vacant O site in low-density amorphous InGaZnO4 (mass density 5.53 g/cm³), 168-atom supercell, sample 7, E_F at the CBM, referenced to ½O2 by r2SCAN meta-GGA (remark: a learned potential made the glass; not checked against measurements) → formation plus migration energy for long-range diffusion, from the lowest-energy site, charge state +2 3.63 eV
amorphous indium gallium zinc oxide (In:Ga:Zn = 1:4:1 in atomic ratio) with interstitial hydrogen, 174-atom supercell, sample 8, E_F at the CBM, referenced to ½H2 by HISS (remark: a learned potential made the glass; the activation energy is too high, to judge by measurements) → formation plus migration energy for long-range diffusion, from the lowest-energy site, charge state +1 1.35 eV